Compound, Symmetry, Case, Theory, Work function [eV]
Mg3Y3RhPd2(10-10) slab, "P-62m, No. 189", 12.6 Å thick layer, r2SCAN+D3(BJ)-ATM, 3.0
Zr2Ti2BiSb(100) slab, "I4mm, No. 107", 7.9 Å thick layer, DFT-r2SCAN, 3.9
ZrTiPd2, -, "(110) film, about 13 Å thick (on the ordered crystal's own axes)", DFT-PBEsol, 3.9
CoGa2Al6, Immm, "(001) surface, 12.5 Å film", DFT-PBEsol, 4.5
ZrGa2Al(100) slab, "I-4m2, No. 119", 7.7 Å thick layer, DFT-HSE06, 4.3
La6PtZn5(010) slab, "Cmmm, No. 65", 7.8 Å thick layer, vdW-DF3-opt1, 3.3
Sc4C2F3, P-3m1, "sheet, 2 layers", BEEF-vdW, 4.4
RhNiCu2(010) slab, "C2/m, No. 12", 7.7 Å thick layer, BLYP, 4.1